compound & symmetry & system & theory & remark & result \\
\hline
ferroelectric orthorhombic HfO$_2$ & - & Y$_\text{Hf}$–Zr$_\text{Hf}$, charge 0, spin 1/2, about C1 symmetry, nucleus: O with 2 Hf at 2.02 to 2.13 Å and 1 Y at 2.43 Å, 2.35 Å from the atom with the most spin & r2SCAN on HSE06 geometries & the electron may be partly the host's own; in a test radical the isotropic part was over 25% off the all-electron value & ¹⁷O hyperfine coupling (A$_{xx}$ + A$_{yy}$ + A$_{zz}$)/3 -55.0 MHz; ¹⁷O dipolar hyperfine coupling T (A∥ = a$_{iso}$ + 2T) -55.9 MHz \\
monoclinic ZrO2 & P21/c & Y on Zr's site next to Y on Zr's site, charge -1, spin 1/2, about C1 symmetry, nucleus: O with 2 Zr at 2.00 to 2.14 Å and 1 Y at 2.18 Å, 2.87 Å from the atom with the most spin & DD-PBE0 on HSE06 geometries & this charge is never the stable one & ¹⁷O hyperfine coupling (A$_{xx}$ + A$_{yy}$ + A$_{zz}$)/3 -6.77 MHz; ¹⁷O dipolar hyperfine coupling T (A∥ = a$_{iso}$ + 2T) -6.41 MHz; ¹⁷O C$_Q$ -1.15 MHz; Voronoi spin population of the atom 0.036 electrons \\
α-Al$_2$O$_3$ & - & Ge$_\text{Al}$–Si$_\text{Al}$, charge -1, spin 1/2, about C3 symmetry, nucleus: O with 1 Si at 1.77 Å and 2 Al at 1.81 to 1.84 Å, 2.77 Å from the atom with the most spin, mean of 3 alike & r2SCAN on HSE06 geometries & this charge is never the stable one; in a test radical the isotropic part was over 25% off the all-electron value & ¹⁷O hyperfine coupling (A$_{xx}$ + A$_{yy}$ + A$_{zz}$)/3 -29.8 MHz; ¹⁷O dipolar hyperfine coupling T (A∥ = a$_{iso}$ + 2T) -4.37 MHz \\